First-principles data

* ZnHg2CdTeS3 (Amm2, no. 38), +4.5% shear strain between [010] and [001]: r2SCAN+D3(BJ) E_strained − E_unstrained 4.486 meV per atom, τ 1.231 GPa
* CaKBr3 (Cmcm, no. 63), -2.25% biaxial strain in the (001) plane, other dimensions held: DFT (r2SCAN) E_strained − E_unstrained 5.184 meV per atom, ⟨σ∥⟩ (tension positive) -1.210 GPa